First-principles data

## a-InGaZnO (In:Ga:Zn = 1:4:1), H atom (of a hydroxyl; nearest O at 0.987 and 1.62 Å; its O has Ga at 1.94 Å (which has 5 O), In at 2.09 Å (5 O)) at interstitial H (charge +1; as a hydroxyl; nearest metals Ga at 2.4 Å, Ga at 2.6 Å, In at 2.6 Å, Ga at 2.8 Å and Ga at 2.9 Å)
LAK on r2SCAN geometries results
remark: such values missed their lab check, which had only other elements; a learned potential made the glass; includes a lasting rearrangement of the glass
quadrupole coupling C_Q of ²H: 0.214 MHz
field-gradient asymmetry η: 0.12

## Mo(C6H6)(CO)3 adsorbed on Mo(110) precovered with 11.4 O per nm², 1.75 nm² cell
rev-vdW-DF2 results
remark: this method missed its lab check on clean surfaces; the layer rearranges into a higher form than its reference, and a lower one may exist; it may split as it lands; the layer has a lower arrangement that the search missed
change in adsorption energy from the clean surface (positive if weaker): 3.38 eV

## gas-phase reaction [Hf(SiH3)4]2 → 2 Hf(SiH3)4
PBE0-D3(BJ) results
remark: not checked against measurements
dissociation enthalpy at 298 K: 514.8 kJ/mol
reaction entropy at 298 K and 1 bar: 371 J/(mol K)

## gaseous ZrO(OH)2, name: dihydroxooxozirconium
ωB97M-V//ωB97X-D3(BJ) results
Zr 5s share of the extra electron's orbital in the relaxed anion: 46 %
Zr 4d share of the extra electron's orbital in the relaxed anion: 31 %
share of the extra electron's orbital in the relaxed anion that lies outside the free atoms' occupied shells: 20 %
root-mean-square radius of the extra electron's orbital in the relaxed anion: 2.2 Å

## bimolecular oxidative-addition reaction between Mo(C6H6)(CO)2(g) and NH3(g) producing MoH(C6H6)(NH2)(CO)2(g)
PW6B95-D3(BJ)//ωB97X-D3(BJ) results
remark: the same calculation in ωB97M-V missed its lab check on transition metals' reaction enthalpies
reaction enthalpy at 298 K: -19.8 kJ/mol

## C54 TiSi2 in Fddd, Zn on Ti's site
RPBE results
remark: not checked against measurements
lowest principal value of the elastic dipole (positive if it expands the crystal): -0.9 eV
middle principal value of the elastic dipole (positive if it expands the crystal): 3.2 eV
highest principal value of the elastic dipole (positive if it expands the crystal): 4.8 eV

## α-cristobalite SiO2(101) with 4.9 single silanols per nm², reaction O-H* + Sn(tBu)(NMe2)3 → O-Sn(tBu)(NMe2)2* + HNMe2 (first ligand exchange), 1.63 nm² cell
r2SCAN+rVV10 results
length of the new Sn-O bond in the product: 1.96 Å

## adsorbate-free Rh(111), S atom (bonded to 4 F, and to 2 Rh of the surface) of intact adsorbed SF4, coverage = 1.01/nm2
PBEsol ΔSCF on r2SCAN+rVV10 geometries results
remark: not checked against measurements
core-level S 2p3/2 binding-energy shift (relative to S bonded to 4 F in gaseous SF4, after adding the adsorbate-free surface's work function): -5.13 eV

## gas-phase electron–WF6 collision process yielding the WF5⁺ fragment ion, a neutral F atom and 2 free electrons
ωB97M-V//ωB97X-D3(BJ) results
remark: not checked against measurements
thermochemical threshold energy at 0 K: 14.09 eV

## β1-NiZn in P4/mmm, (110) top surface, current in that plane and perpendicular to [001], single crystal with fully diffuse surfaces
r2SCAN + a Boltzmann size-effect model results
remark: not checked against measurements; its bulk resistivity comes from a calculation that missed its lab check
thin-film resistivity at 295 K (5 nm thick): 9.59 μΩ cm
thin-film resistivity at 295 K (10 nm thick): 7.44 μΩ cm
thin-film resistivity at 295 K (20 nm thick): 6.20 μΩ cm

## O_i in a-In-Ga-Zn-O (In:Ga:Zn = 1:3:6), peroxo species when q = 0, r(O–Zn) = 1.96, 1.98 Å and, for the partner atom, r(O′–Zn) = 2.01, 2.07 Å
HSE06 (relaxed in HSE06) results
remark: a learned potential made the glass; not checked against measurements, and a related check on crystals missed; one site in one model; includes a lasting rearrangement of the glass
transition level below conduction band (0/-1): 0.95 eV
transition level above valence band (0/-2): 1.62 eV
transition level above valence band (0/-1): 1.84 eV

## electron-induced dipolar dissociation of gaseous BFBr2 into Br⁻ and BFBr⁺
r2SCAN-D4//ωB97X-D3(BJ) results
remark: not checked against measurements
thermochemical threshold energy at 0 K: 8.75 eV

## Pt2MgCa2 in Immm, Fuchs–Sondheimer p = 0, no grain-boundary scattering, averaged over orientations
PBEsol + a Boltzmann size-effect model results
remark: not checked against measurements; its bulk resistivity comes from a calculation that missed its lab check
thin-film resistivity at 295 K (5 nm thick): 23.9 μΩ cm
thin-film resistivity at 295 K (10 nm thick): 17.0 μΩ cm
thin-film resistivity at 295 K (20 nm thick): 13.1 μΩ cm
thin-film resistivity at 295 K (50 nm thick): 10.7 μΩ cm

## second intermediate in the aqueous oxidation of the Ge-Si bond of Ge(SiH3)(OH)2-SiH3 (a cluster model of SiGe) by H2O2, 2 further explicit waters, etchant at 1 mol/L, multistep oxidation; at this point: with the bond whole
B3LYP-D4/C-PCM results
Ge-Si distance (bond to the leaving group): 2.774 Å

## reaction Ru(cymene)(chd)* → Ru(chd)* + cymene* on Ru(0001), chd: 1,3-cyclohexadiene, cymene: p-cymene
RPBE//rev-vdW-DF2 results
remark: the path may rise further; only an estimate, as no saddle converged
energy of the transition state relative to the gas-phase reactant: 2.11 eV

## hydroxylated (-111) surface of monoclinic HfO2 with 2.3 terminal and 2.3 bridging OH groups per nm², surface Hf atom (bonded to 6 O, and to O of the adsorbate; 1.8 Å below the adsorbate-free surface's top heavy atom) beside intact adsorbed EtCOOH, coverage = 0.76/nm2
HSE06 ΔSCF on r2SCAN+rVV10 geometries results
remark: its lab check passed, but had no case like this; its calibration, in a metal, may not carry over; at best metastable, as a reacted form is lower; less sure for a transition metal in a compound
core-level Hf 4f7/2 binding energy (from the vacuum level of the adsorbate-free surface, calibrated to one measured line): 21.53 eV

## Ca4Hf3O10 in the Ruddlesden-Popper structure, unstressed
DFT (PBEsol) results
remark: not checked against measurements; the Ruddlesden-Popper cell can't hold tilts that may lower it
energy relative to 3 perovskite CaHfO3 + 1 rock-salt CaO: 251.4 meV per formula unit

## the gas-phase dissociative ionization e⁻ + IrMeCl2 → IrMeCl + Cl⁺ + 2 e⁻
r2SCAN-D4//ωB97X-D3(BJ) results
remark: not checked against measurements; a ground state's spin is unsure
thermochemical threshold energy at 0 K: 16.94 eV

## amorphous Ga-Zn-O with Ga:Zn = 1:5, O atom (bonded to 2 Ga and 1 Zn; 3.05 Å from the defect) at interstitial H (charge -1; as H on metal; nearest metals Zn at 1.6 Å, Zn at 1.8 Å, Zn at 2.6 Å, Ga at 2.9 Å and Zn at 3.2 Å)
r2SCAN meta-GGA results
remark: such values missed their lab check; a learned potential made the glass; usually not the lowest form at this charge
quadrupole coupling C_Q of ¹⁷O: 5.40 MHz
field-gradient asymmetry η: 0.87

## Cu4Zr3Si4 in Immm, r²SCAN geometry, a < b < c setting
HSE06 hybrid DFT results
ballistic conductance per area (across the (111) plane): 0.371 ×10¹⁵ S/m²

## neutral P atom interacting with a neutral Rh atom in vacuum, most stable electronic state found, E = 0 for the dissociated atoms
scalar-relativistic Hartree-Fock results
remark: not checked against measurements
interaction energy (1.8 Å apart): 1.857 eV
interaction energy (2 Å apart): 0.321 eV

## the gas-phase ion-pair formation e⁻ + MoMe6 → MoMe5⁺ (rearranged) + CH3⁻ + e⁻
B2GP-PLYP-D3(BJ)//ωB97X-D3(BJ) results
remark: not checked against measurements
thermochemical threshold energy at 0 K: 7.73 eV

## an extra Zn atom in organosilicate glass (SiCOH) with two methyl groups to three Si, Fermi level at mid-gap
r2SCAN+rVV10 on r2SCAN geometries results
remark: not checked against measurements; the glass is a bond-switching model; no lower charge was tried
most stable charge state: 0.00 e

## Ge in Fd-3m, S on Ge's site at the extrinsic stacking fault on (111), charge 0, relative to its site in the bulk
r2SCAN (VASP) results
remark: not checked against measurements; the reference site may not be converged; a lower structure may be missing
site energy (1.2 Å from the fault's middle, in cubic stacking): -0.157 eV
site energy (2.0 Å from the fault's middle, in hexagonal stacking): -0.230 eV
site energy (4.5 Å from the fault's middle, in hexagonal stacking): -0.225 eV
site energy (5.3 Å from the fault's middle, in cubic stacking): -0.150 eV
site energy (8.6 Å from the fault's middle, in cubic stacking): -0.043 eV

## hydroxylated rutile SnO2(110), with 4.7 terminal OH and 4.7 bridging OH per nm², after adsorbing 4.7 HCl per nm², reaction HCl(g) → HCl(surface, split or whole), 1.29 nm^2 surface supercell
rev-vdW-DF2//r2SCAN+rVV10 results
remark: not checked against measurements; sensitive to the slab's thickness
mean reaction energy (from zero up to this coverage): -0.97 eV
mean reaction energy (from 3.1 per nm² up to this coverage): -0.95 eV

## Si in Fd-3m, ordered alloy with Bi substituting for 1 of 16 Si atoms, charge-neutral Si15Bi cell with F-43m symmetry, under [111] uniaxial tensile stress, remaining stresses zero
r2SCAN meta-GGA results
remark: not checked against measurements; earlier instabilities weren't tested
ideal tensile strength (first peak of the true stress): 15.7 GPa
engineering tensile strain at the peak stress: 16 %
change in the ideal tensile strength from the pure host's: -26.5 %

## one Ga atom on free-standing monolayer h-BN with a six-atom hole (one ring) whose 6 rim atoms each carry one H, where it lands
r2SCAN+rVV10 results
Bader charge of Ga: 0.24 e
Hirshfeld moment of Ga: 0.56 μB
net spin moment: 1 μB
shortest Ga-H distance: 2.07 Å
shortest Ga-B distance: 2.48 Å

## Si2N2O in Cmc21, interstitial H next to interstitial H, charge +1, spin 1/2, about C1 symmetry, nucleus: O with 2 Si at 1.62 to 1.63 Å, 2.42 Å from the atom with the most spin
HSE06 hybrid DFT results
remark: this charge is never the stable one
isotropic ¹⁷O hyperfine coupling a: -16.3 MHz
axial ¹⁷O hyperfine coupling b (A∥ = a + 2b): -4.04 MHz
quadrupole coupling eQVzz/h of ¹⁷O: -5.31 MHz
field-gradient asymmetry η: 0.17
net spin on the atom (in its Voronoi cell): 0.022 electrons
net s spin on the atom (in its PAW sphere): 0.002 electrons

## the gas-phase dissociative ionization e⁻ + SiCl2(OMe) → SiCl2⁺ + OCH3 + 2 e⁻
ωB97M-V//ωB97X-D3(BJ) results
remark: not checked against measurements
thermochemical threshold energy at 0 K: 12.47 eV

## electron-induced dipolar dissociation of gaseous ReO2Cl2 into O⁻ and ReOCl2⁺
r2SCAN-D4//ωB97X-D3(BJ) results
remark: not checked against measurements; a ground state's spin is unsure
thermochemical threshold energy at 0 K: 13.41 eV

## bare Cu(111), ordered monolayer of the carboxylic acid C7HF5O2 (R-COOH → RCOO* + ½ H2, R = pentafluorophenyl), 3.64 molecules per nm², 2 per cell
rev-vdW-DF2 results
mean number of bonds to the surface: 2.5 per molecule
mean bond length from the molecule's O to the surface's Cu: 2.07 Å

## amorphous In-Ga-Zn oxide (In:Ga:Zn = 2:1:1), Zn atom (bonded to 4 O; 3.42 Å from the defect) at interstitial H (charge +1; as a hydroxyl; nearest metals Ga at 2.5 Å, Zn at 2.6 Å, In at 2.7 Å, Zn at 2.8 Å and In at 3.0 Å)
LAK on r2SCAN geometries results
remark: such values missed their lab check; a learned potential made the glass; includes a lasting rearrangement of the glass; the sign means little, as η is near 1
quadrupole coupling C_Q of ⁶⁷Zn: 27.4 MHz